Within r2SCAN, tantalum trialuminide (TaAl3) [I4/mmm, #139] (D0_22, (001)[010] shear superposed on 4 GPa hydrostatic pressure, other stresses relaxed, stress and strain counted from the hydrostatically loaded cell) (remark: past the first instability in r2SCAN) is found to have a relative change in shear-plane spacing at 24.5% shear strain of 4.6 %, a relative change in shear-plane spacing at 28% shear strain of 5.8 %, a relative change in shear-plane spacing at 30% shear strain of 6.4 %, a relative change in shear-plane spacing at 31.5% shear strain of 7.0 %, a relative change in shear-plane spacing at 32.4% shear strain of 7.2 % and a relative change in shear-plane spacing at 33.2% shear strain of 7.5 %.
Ni on Al's site in wurtzite AlN [P63mc] (charge -1, spin 1, about Cs symmetry, nucleus: Al with 4 N at 1.83 to 1.91 Å, 3.13 Å from the atom with the most spin, mean of 2 alike) was studied in HSE06 (remark: the isotropic part lacks core polarization), where its a_iso(²⁷Al) equals -1.30 MHz and its ²⁷Al dipolar hyperfine coupling b (A∥ = a_iso + 2b) equals 0.71 MHz.
A P substitutional on Ge next to an O interstitial in zinc-blende Si0.5Ge0.5 (an ordered alloy, charge 0, spin 1/2, about Cs symmetry, nucleus: Si with 4 Ge at 2.40 to 2.41 Å, 5.99 Å from the atom with the most spin, mean of 2 alike) was studied in HSE06 (remark: this charge is never the stable one; probably depends on the cell's size; sensitive to the k-mesh), where its integrated spin magnetization in the atom's Voronoi volume equals 0.014 electrons, its site-projected net spin of s character (PAW sphere) equals 0.002 electrons, its Np↑ − Np↓ in the atom's PAW sphere equals 0.002 electrons and its d-orbital spin population in the atom's PAW sphere equals 0.001 electrons.
As measured, ZnSe (F-43m) has a defect level above the valence band of 2.26 eV (for Cr, acceptor (-/0), substitutional on cation site). Within DD-r²SCAN, Cr on Zn's site in zinc-blende ZnSe [F-43m] (net spin 4 μB at charge 0 and 5 μB at charge -1) is found to have a charge-state transition level (-1/0) referenced to the VBM of 2.28 eV and a charge-state transition level (-1/0) under the CBM of 0.53 eV.
Within binary-encounter-Bethe (BEB) theory on G0W0 levels//ωB97X-D3(BJ), gaseous GeH3I (name: iodogermane) (remark: not checked against measurements) is found to have an electron energy at which the ionization cross section peaks of 54 eV.
The reaction Zr-O + H2S → Zr-SH + H-O of one molecule with one Zr-O bond in ZrO2 with an amorphous structure (one bond chosen as representative, 2.04 Å long, coordination 6 O at the attacked Zr and 3 Zr at the leaving O, angles to the bond at that O 106° and 142°) was studied in r²SCAN on r²SCAN+rVV10 geometries (remark: barely checked against measurements; a learned potential made the glass; other bonds change too; probably about 0.2 eV too low, to judge by coupled cluster on molecules; the search is unsure in glasses with a metal; the attacked bond doesn't fully break), where its E(TS) − E(free molecule) − E(empty glass) equals 3.34 eV and its ETS − E(lowest state of the molecule beside the bond) equals 0.69 eV.
Within harmonic transition-state theory on r²SCAN+rVV10//rev-vdW-DF2, *Hf(NH3)Br → *Hf(NH2)Br + *H on the Hf/N-terminated HfN(100) facet (remark: the same calculation in rev-vdW-DF2 missed its lab check on barriers; the barrier may be too low, as DFT didn't follow the whole path) is found to have a log10(k1/s⁻¹), forward step, T = 200 °C of 9.5, a log10(k1/s⁻¹), forward step, T = 300 °C of 10.0, a log10(k1/s⁻¹), forward step, T = 400 °C of 10.3 and a lg(k_rev/s⁻¹) at 300 °C, site-normalised, unit coverages of -7.3.
Within r2SCAN, a Ga atom (bonded to 4 O; 3.16 Å from the defect) at an O vacancy holding two H (charge 0; as two H on metals; the missing O was bonded to 1 In and 2 Ga; nearest metals Ga at 2.1 Å, In at 2.1 Å, Ga at 2.4 Å, Ga at 3.2 Å and In at 3.7 Å) in amorphous oxide with a metal composition of In:Ga:Zn = 3:2:1 (remark: not checked against measurements; a learned potential made the glass; with the core hole its sign may differ) is found to have a Ga 1s binding energy shift in the initial-state approximation, relative to the Ga mean in the pristine film of -0.42 eV and an initial-state contribution to the Ga 1s binding energy shift, referenced to the same atom with no defect present of -0.04 eV.
Within r²SCAN+rVV10//rev-vdW-DF2, the reaction Al(C2H5)3* → Al(C2H5)2* + C2H5* on Al/Co-terminated CoAl(110) precovered with 2.2 CH2CHCH2 per nm² (in-plane cell area 0.91 nm²) (remark: the same calculation in rev-vdW-DF2 missed its lab check on clean surfaces' barriers; an adsorbed state may be short-lived; no saddle, as the path falls straight to the products; the slab's lower magnetic state isn't used; the top lies below the separated reactants or products) is found to have an Ea along the proposed path (from the adsorbed reactant) of -0.05 eV.
Within RPBE//rev-vdW-DF2, the reaction MoCp2Cl2(g) + 5/3 O2(g) → Mo(s) + 4/3 CpH(g) + 10/3 CO(g) + 2 HCl(g) (remark: this method missed its lab check, putting depositions too far uphill) is found to have a reaction energy (electronic) of -2.70 eV, a thermodynamic driving force as ΔG of reaction at 200 °C, each gas at 1 bar of -6.21 eV, a thermodynamic driving force as ΔG of reaction at 300 °C, each gas at 1 bar of -6.85 eV and a thermodynamic driving force as ΔG of reaction at 400 °C, each gas at 1 bar of -7.49 eV.
Within r2SCAN, an O atom (bonded to 4 In; 3.59 Å from the defect) at an O vacancy holding two H (charge +2; as one H on metal and a hydroxyl; the missing O was bonded to 3 In and 1 Ga; nearest metals Ga at 2.0 Å, In at 2.1 Å, In at 2.2 Å, In at 2.4 Å and In at 3.6 Å) in amorphous InGaO_x (In/Ga = 3/1) (remark: such values missed their lab check; a learned potential made the glass; the sign means little, as η is near 1) is found to have a ¹⁷O quadrupole coupling constant (C_Q) of 2.58 MHz and a quadrupole asymmetry parameter η of 0.93.
Σ3 (111)[1-10] symmetric tilt grain boundary of CsCl-structured NiAl with substitutional Sn on Ni sites (boundary loaded with 3.52 solute atoms per nm²) was studied in LAK + Landauer transport (remark: the same calculation in r2SCAN missed its lab check on pure metals' clean boundaries; may not be converged), where its solute-induced increase in specific grain boundary resistance equals 0.428 fΩ m², its Sharvin-corrected specific resistance equals 1.15 fΩ m², its average electron reflection coefficient equals 55.3 % and its Landauer conductance divided by cross-sectional area equals 0.4826 ×10¹⁵ S/m².
Within PBEsol ΔSCF on r²SCAN+rVV10 geometries, a Ti atom (in C9H21O3Ti; bonded to 3 O, and to 3 O of the surface) of the adsorbed product of the step O-H* + Ti(OiPr)4 → O-Ti(OiPr)3* + iPrOH on hydroxylated m-HfO2(001) at a bridging OH coverage of 7.6 nm⁻² (surface coverage 0.95 nm⁻²) (remark: not checked against measurements; the product may have lower forms; less sure for a transition metal in a compound) is found to have a core-level Ti 2p3/2 binding-energy shift (relative to Ti bonded to 4 O in gaseous Ti(OiPr)4) of 0.21 eV.
Within TASK, O_i point defect near the interface of a-Al2O3 on a-InGaZnO4 (4.1 Å into the amorphous InGaZnO4 from interface 2, bonded to 1 Ga + 1 O + 1 Zn at charge 0, bonded to 1 Al + 2 In + 1 Zn at charge -2) (remark: one site in one model; a metastable level in HSE06; includes a wider rearrangement of the stack; not converged with the cell's size; its depth differs with its charge; the same calculation in HSE06 missed its lab check) is found to have a -1/-2 CTL referenced to the VBM of amorphous InGaZnO4 of 0.38 eV.
A C atom (bonded to N and 2 C, and to Co of the surface) of intact adsorbed benzotriazole on Co(0001) (clean surface) (surface coverage 1.19 nm⁻²) was studied in r²SCAN+rVV10, where its bonded C–N distance equals 1.38 Å, its d_min(C–C) equals 1.41 Å, its maximum bond distance r_max(C–C) equals 1.44 Å, its interatomic distance of the C-Co bond (adsorbate to substrate) equals 2.09 Å and its z − z(top heavy atom of the adsorbate-free surface) equals 2.0 Å.
Within r²SCAN+rVV10, the RP-type layered perovskite Ba3Hf2O7 ((001)-oriented film, -2% biaxial strain, Ccce) (remark: not checked against measurements; its symmetry isn't settled) is found to have an average bond length at the Ba sites of 2.865 Å, a shortest Ba bond length of 2.669 Å, an effective CN of Ba atoms of 9.9, a maximum Ba displacement from the ideal position of 0.07 Å, an average bond length at the Hf sites of 2.060 Å and a shortest Hf bond length of 2.039 Å.
the sublimation Ti2(hmds)2(C3H9NSi)2(NMe2)2(s) → Ti2(hmds)2(C3H9NSi)2(NMe2)2(g) (C3H9NSi has SMILES C[Si](C)(C)[N-2]) (molecular crystal, space group C2/c, 2 formula units per primitive cell) was studied in r²SCAN-D4//rev-vdW-DF2 (remark: the same calculation in rev-vdW-DF2 missed its lab check on differences between like compounds), where its static sublimation energy without vibrational contributions equals 156.3 kJ mol⁻¹, its estimated sublimation enthalpy ΔH_sub at 298 K (static ΔE_sub − 2RT) equals 151.3 kJ mol⁻¹ and its D4 dispersion contribution to the static sublimation energy equals 114.8 kJ mol⁻¹.
Within harmonic transition-state theory on optB88-vdW//rev-vdW-DF2, RuCl2(CO)3* → RuCl2(CO)2* + CO* on Al/RuAl(100) (Al-terminated substrate, 14.9 added Al/nm²) (in-plane cell area 1.07 nm²) (remark: the same calculation in rev-vdW-DF2 missed its lab check on clean surfaces' barriers; the layer is metastable; only an estimate, as no saddle converged; may be too fast, as any rise to the separated fragments isn't counted; further bonds break past the saddle) is found to have a log10 of the probability of reaction per surface impingement from the gas at 300 °C of 0.0.
Within DD-r²SCAN, a Sn substitutional on Hf in zircon-type hafnium silicate (spin state with total moment 1 μB for defect charge +1 and 0 μB for defect charge 0) (remark: such values missed their lab check) is found to have an effective harmonic phonon energy of the q = +1 potential energy curve in the +1/0 configuration coordinate diagram of 30 meV, a Franck–Condon energy EFC in final charge state 0, from the ground-state geometry of initial charge state +1 of 1.69 eV, a Huang–Rhys factor on the q = 0 potential energy surface, starting from the q = +1 structure of 45, an effective harmonic phonon energy of the q = 0 potential energy curve in the +1/0 configuration coordinate diagram of 33 meV and a FWHM at 0 K of the luminescence from electron capture by a centre of charge +1 of 0.62 eV.
Within CCSD(T)//ωB97X-D3(BJ), the gas-phase dissociative ionization e⁻ + TaCl4(NH2) → TaCl4⁺ + NH2 + 2 e⁻ (remark: not checked against measurements) is found to have a thermochemical reaction threshold ΔE(0 K) of 10.81 eV.
Vacancy-mediated Y diffusion in hafnium diboride (HfB2) [P6/mmm, #191] (occupying the Hf lattice site, associated with a missing Hf atom) was studied in r2SCAN (remark: this method missed its lab check; may not be converged with the cell's size), where its extrinsic diffusion activation energy (fixed vacancy concentration) equals 6.71 eV.
Within LC-ωPBE-D3(BJ)/SMD//B3LYP-D4, the reaction H3PO4 + AlCl2(SbH2)(H2O) → P(O)(OH)2(OAlCl2(H2O)) + SbH3 in aqueous solution (non-ionized species at 1 mol·L⁻¹ in pure water, solvent not modeled explicitly) (remark: checked against only a few measurements) is found to have a ΔG at 25 °C of -109.7 kJ mol⁻¹.
Within transition-state theory on HSE06-D3(BJ)//r²SCAN+rVV10, the etch step (*Ge)SiBr3 + HCl(g) → *GeH + SiBr3Cl(g) (HCl breaking the last Si-Ge back bond) on H-covered Ge(111) with one adatom bound to each topmost Ge (simulation cell of 1.25 nm²) (remark: r2SCAN+rVV10 missed its lab check on barriers) is found to have a log10 of the rate of passage through the TS in s⁻¹ per free site from the gas-phase reactant at 1 Torr and 25 °C of -30.0, a log10 of the rate of passage through the TS in s⁻¹ per free site from the gas-phase reactant at 1 Torr and 250 °C of -15.9, a log10 of the rate of passage through the TS in s⁻¹ per free site from the gas-phase reactant at 1 Torr and 600 °C of -8.3, a log10(k/s⁻¹) for barrier crossing from the adsorbed state at 25 °C of -25.5, a log10(k/s⁻¹) for barrier crossing from the adsorbed state at 250 °C of -9.9 and a log10(k/s⁻¹) for barrier crossing from the adsorbed state at 600 °C of -1.6.
A Ru interstitial in wurtzite gallium nitride (q = 0) was studied in r2SCAN (remark: such values missed their lab check; the ground state's spin is unsure), where its N 1s binding energy shift relative to defect-free bulk in the initial-state approximation (single atom 4.1 Å from the defect centre) equals -0.24 eV.
An O atom (bonded to 1 In and 2 Ga at 1.85 to 2.09 Å) in amorphous In-Ga oxide (In:Ga = 1:5) (defect-free, quenched sample 6) was studied in LAK on r²SCAN geometries (remark: such values missed their lab check; a learned potential made the glass), where its ¹⁷O quadrupole coupling constant (C_Q) equals 5.60 MHz.
Within r2SCAN, Li on C's site in C [Fd-3m] (net spin 2 μB at charge -1 and 1 μB at charge -2) (remark: such values missed their lab check) is found to have a Franck–Condon energy EFC in final charge state -1, from the ground-state geometry of initial charge state -2 of 0.14 eV, a Huang–Rhys factor on the q = -1 potential energy surface, starting from the q = -2 structure of 2.2, an effective harmonic phonon energy of the q = -1 potential energy curve in the -1/-2 configuration coordinate diagram of 65 meV, a Franck–Condon energy EFC in final charge state -2, from the ground-state geometry of initial charge state -1 of 0.17 eV, a Huang–Rhys factor on the q = -2 potential energy surface, starting from the q = -1 structure of 2.2 and an effective harmonic phonon energy of the q = -2 potential energy curve in the -1/-2 configuration coordinate diagram of 80 meV.
an O vacancy with added NH near the interface of amorphous HfO2 on amorphous Al2O3 (0.1 Å into the amorphous Al2O3 from interface 1) was studied in HSE06 (remark: one site in one model; this method missed its lab check), where its isotropic part of the 14N hyperfine tensor at the atom with the largest spin, charge state +1 equals 28.2 MHz.
RuSi [Pm-3m] (in tension along [210], other stresses relaxed) was studied in PBEsol (remark: past the first instability in r2SCAN), where its σ_true (tension, ε = 7.5%) equals 20.4 GPa, its σ_true (tension, ε = 10%) equals 24.9 GPa, its σ_true (tension, ε = 12.5%) equals 27.5 GPa, its σ_true (tension, ε = 15%) equals 29.0 GPa, its σ_true (tension, ε = 17.5%) equals 29.4 GPa and its σ_true (tension, ε = 18.1%) equals 29.3 GPa.
the aqueous cleavage of the Si-N bond of Si(NH2)F2-N(SiH3)2 (a cluster model of silicon nitride) by HF2⁻ with NH4⁺ (3 further explicit waters, etchant at 1 mol/L, its parts already together, associative path) was studied in r²SCAN-D4/SMD//B3LYP-D4 (remark: this method missed its lab check; the change with temperature is unreliable; probably overstates the barrier, as another protonated group would leave first; ωB97M-V's Si-N barriers are far below those from measured etch rates), where its base-10 logarithm of the per-bond Eyring rate in s⁻¹ at 80 °C and a pre-associated etchant concentration of 1 mol L⁻¹ equals 7.0.
Within r2SCAN, a free-standing [2-1-10] nanowire (d = 0.6 nm) of Al3Ir [P6_3/mmc, #194] (8 atoms per unit cell, composition Al6Ir2) (remark: not checked against measurements) is found to have an E − E_bulk per atom at 0 K of 1.283 eV/atom and an energy relative to bulk, normalised to the nominal surface area (T = 0 K) of 2.03 J m-2.
Rh SIA diffusion along the Σ3(112)[1-10] STGB of CsCl-type RhAl was studied in r2SCAN (remark: not checked against measurements), where its migration barrier in the easiest direction minus the bulk's, plus the segregation energy equals -2.26 eV.
Within DD-PBE0 on r²SCAN+rVV10 geometries, perovskite BaZrO3 with 1 Zn and 2 Ta both substituting for Zr per 8 formula units (most stable of the configurations tested, unstressed P4/mmm structure) (remark: not checked against measurements; its symmetry isn't settled) is found to have a calculated bandgap of 4.3 eV.